DFT results

At the r²SCAN+rVV10 level, the tetragonal (P42/nmc) phase of ZrO₂ with cation-site Al on 6.25% of cation sites and anion-site Cl on 3.12% of anion sites (zero pressure, one Zr₃₀Al₂O₆₂Cl₂ SQS) shows an effective coordination number of Al of 4.0, a mean interatomic distance from Al to its bonded neighbors of 1.809 angstrom, an effective coordination number of Zr of 6.3, a mean interatomic distance from Zr to its bonded neighbors of 2.144 angstrom, an effective coordination number of O of 3.0 and a mean interatomic distance from O to its bonded neighbors of 2.111 angstrom.
According to r²SCAN+rVV10, layered hexagonal (held flat) Al0.75Sc0.25N with Be on 8.33% of the cation sites and O on 8.33% of the anion sites (stress-free, one quasi-random Al32Sc12Be4N44O4 cell) has an effective coordination number of Al of 4.4, a mean interatomic distance from Al to its bonded neighbors of 1.945 angstrom, an effective coordination number of Be of 3.0, a mean interatomic distance from Be to its bonded neighbors of 1.752 angstrom, an effective coordination number of Sc of 4.8 and a mean interatomic distance from Sc to its bonded neighbors of 2.102 angstrom.